Calculated properties

| compound | symmetry | functional | remark | highest-frequency Γ mode without LO–TO splitting [1/cm] |
|---|---|---|---|---|
| SrCuAsF | P4/nmm, No. 129 | GGA-PBEsol | without LO-TO splitting | 294 |
| Mg3IrCu2 | P-3m1, No. 164 | SevenNet-l3i5 (machine-learned potential) | without LO-TO splitting | 296 |
| SrMn2C2 | I4/mmm | GGA-PBEsol | doubtful: it relaxed to a cell whose proportions differ from the given one's by over 8%; without LO-TO splitting | 617 |
| Fe8Si | I4/mmm | GGA-PBEsol | doubtful; without LO-TO splitting | 321 |